Calculated properties

rhombohedral AgSbTe$_{2}$ was studied in r2SCAN, where its magnetic moment per atom equals 0.0 Bohr magnetons per atom.
Within r²SCAN+rVV10, InHg$_{2}$CuSe$_{4}$ [I$\bar{4}$2m, #121] is found to have a magnetic moment per atom of 0.0 Bohr magnetons per atom.
Within r2SCAN, rock-salt InN is found to have a magnetic moment per atom of 0.0 Bohr magnetons per atom.
Mn$_{2}$Cs$_{2}$Cl$_{7}$ [Cmmm, #65] was studied in r²SCAN+U+rVV10, where its magnetic moment per atom equals 0.0 Bohr magnetons per atom.